compound  symmetry  system  functional  E(compound) − E(competing-phase mixture) in PBEsol [meV per atom]
monoclinic Ti3O5  #12  compare: mixture  PBEsol against the same mixture  0.0
cubic Na2KSb  #225  compare: mixture  PBEsol against the same mixture  -6
TmPd2Sb  Fm-3m  compare: mixture  PBEsol against the same mixture  76
monoclinic LiNaB2O4  #14  compare: mixture  PBEsol against the same mixture  46
tetragonal U2ONS2  #115  compare: mixture  PBEsol against the same mixture  10
orthorhombic AlYB4  #65  compare: mixture  PBEsol against the same mixture  -11
orthorhombic Co5U2B4  #69  compare: mixture  PBEsol against the same mixture  66
tetragonal Co2O2(SO4)·2H2O  #82  compare: mixture  PBEsol against the same mixture  8
tetragonal NbNTe  #129  compare: mixture  PBEsol against the same mixture  230
hexagonal Ta2ZrB6  #194  compare: mixture  PBEsol against the same mixture  12
Au4BrCl3  Pmm2  compare: mixture  PBEsol against the same mixture  4
CsSrBr3  Pnma  compare: mixture  PBEsol against the same mixture  4